We ran GGA-PBEsol on NiPdIn4 [P4/mmm] and found that its D(E) averaged from about 0.2 eV below to about 0.2 eV above EF is 0.425 states/eV per atom, its free-carrier plasma energy averaged over all directions is 7.310 eV, its ωp (basal plane) is 7.520 eV, its unscreened plasma frequency along c is 6.871 eV, its directionally averaged resistivity–mean free path product is 9.507 10⁻¹⁶ Ω m² and its ρλ figure of merit for basal-plane transport is 8.997 10⁻¹⁶ Ω m².
When Mn5Al3 [Im-3m] is calculated with HSE06 hybrid DFT, the D(E) averaged from about 0.2 eV below to about 0.2 eV above EF is 0.376 states/eV per atom, the DOS spin polarization near EF is -47.40 %, the GH is 43.41 GPa, the VRH-averaged elastic modulus E is 109.8 GPa, the elastic stiffness coefficient c11 is 91.20 GPa and the elastic stiffness coefficient c12 is 71.32 GPa.
We ran HSE06 hybrid DFT on ScAgGa [P-6m2] (+1.5% uniaxial deformation along [1-100], cell otherwise fixed) and found that its D(E) averaged from about 0.2 eV below to about 0.2 eV above EF is 0.500 states/eV per atom, its mean Fermi velocity ⟨vF⟩ is 5.548 10⁵ m/s, its energy difference ΔE with respect to the unstrained lattice is 2.408 meV per atom and its uniaxial normal stress (compression negative) is 2.629 GPa.
When rhombohedral molybdenum diboride is calculated with rSCAN, the D(E) averaged from about 0.2 eV below to about 0.2 eV above EF is 0.301 states/eV per atom.
We ran r2SCAN+SOC on TiNb3C2P2 [P3m1] and found that its D(E) averaged from about 0.2 eV below to about 0.2 eV above EF is 0.274 states/eV per atom.
We ran r2SCAN meta-GGA on Nb2VMo [P4/mmm] and found that its D(E) averaged from about 0.2 eV below to about 0.2 eV above EF is 1.184 states/eV per atom, its mean Fermi velocity ⟨vF⟩ is 4.677 10⁵ m/s, its free-carrier plasma energy averaged over all directions is 7.551 eV, its ωp (basal plane) is 7.498 eV, its unscreened plasma frequency along c is 7.654 eV and its directionally averaged resistivity–mean free path product is 5.040 10⁻¹⁶ Ω m².
We ran LAK on Ti5C2N3 [P-6m2] and found that its D(E) averaged from about 0.2 eV below to about 0.2 eV above EF is 0.742 states/eV per atom.
We ran WC on InAlO3 [Pm-3m] and found that its D(E) averaged from about 0.2 eV below to about 0.2 eV above EF is 0.281 states/eV per atom.